| Crystal | Space group | Case | expt. | Method | Result |
|---|---|---|---|---|---|
| BaVC (barium vanadium carbide) | P4/nmm, no. 129 | - | - | r²SCAN | mass density 4.16 g/cc; energy relative to competing phases 101 meV/atom; crystal binding energy relative to isolated atoms 5.09 eV atom⁻¹; DOS at the Fermi level 0.51 per eV per atom |
| YVCo3 intermetallic | Pmmn, no. 59 | spin-paired calculation | - | r²SCAN | atomic volume 14 A^3/atom |
| TiMnCo4Ge2 (titanium manganese cobalt germanide) | R-3m, no. 166 | (01-18) face | - | r²SCAN | surface energy 2.1 J/m² |
| Zn3MoO5 (zinc molybdenum oxide) | C2/m, no. 12 | - | - | r²SCAN | total magnetic moment per atom 0.0 μB/atom |
| NiIn2Sb3 (nickel indium antimonide) | P6_3/mmc, no. 194 | - | - | r2SCAN+rVV10 | mass density 7.33 g/cc; energy relative to competing phases 201 meV/atom; crystal binding energy relative to isolated atoms 3.12 eV atom⁻¹; DOS at the Fermi level 0.47 per eV per atom |
| C40 VSi2 | - | (0001) face | VSi2 (P6222): work function 3.2 eV (298 K) | r²SCAN | work function φ 4.0 eV |
| MgB6C2 | R3m, no. 160 | - | - | a learned potential, on a structure that the potential relaxed and DFT didn't | volume after relaxation with a machine-learning interatomic potential instead of DFT 7.99 A^3/atom; energy of formation ΔE_f from a machine-learned interatomic potential at the geometry optimized with that potential rather than DFT -0.002 eV atom⁻¹; energy relative to competing phases from a machine-learning potential, on a geometry optimized with the potential but not with DFT 213 meV/atom |
| ScZn2Ga | P3 | - | - | r²SCAN | mass density 6.03 g/cc; energy relative to competing phases 35 meV/atom; crystal binding energy relative to isolated atoms 2.89 eV atom⁻¹; DOS at the Fermi level 0.22 per eV per atom |
| Mg3RhO6 (magnesium rhodium oxide) | Ia-3, no. 206 | - | - | r²SCAN | mass density 4.28 g/cc; energy relative to competing phases 138 meV/atom; crystal binding energy relative to isolated atoms 4.70 eV atom⁻¹ |
| Cs2MnVSe4 | P4222 | - | - | HSE06 | calculated energy band gap 1.6 eV |
| CrTaO4F3 | Cc, no. 9 | - | - | HSE06 | calculated min. direct gap 4.01 eV |
| rutile GeO2 | P42/mnm | - | formation enthalpy -580 kJ/mol (tetragonal, 298 K) | SCAN | E_form -1.8 eV atom⁻¹ |